First-principles data

Formula, System, Theory, Remark, Transition level above valence band of monolayer WSe2 (+1/-1) [eV]
near-interfacial H_i defect in the a-Al₂O₃/single-layer WSe₂ heterostructure, "depth of 3.3 Å in amorphous Al₂O₃ from interface 2, 1 O neighbor(s) in charge state +1, 2 Al neighbor(s) in charge state -1", TASK, one site in one model; includes a wider rearrangement of the stack; the same calculation in HSE06 missed its lab check, 1.00